Simulation summary

Within HSE06, lithium iron zirconium oxide (LiFeZr2O6) (Pmm2) (at 8 GPa) is found to have a maximum site-projected spin moment of 4.180 μ_B.
Within PBEsol, cesium copper fluoride (Cs3CuF5) (P4/mbm) is found to have a maximum site-projected spin moment of 0.660 μ_B.